| compound | case | method | remark | ΔWF upon coating (vacuum-level offset, band bending not included) [eV] |
|---|---|---|---|---|
| pristine (110) surface of rutile TiO2 | ordered monolayer of the sulfonic acid C4H10O3S (R-SO3H → RSO3* + H*, R = butyl, H* on a surface anion), molecular coverage 5.23 nm⁻², 2 per periodic cell | rev-vdW-DF2 | this kind of calculation missed its lab check; sensitive to the slab's thickness; such changes were mostly too negative; not every molecule is bonded to the surface; protons moved, so the layer isn't quite the equation's product | -1.28 |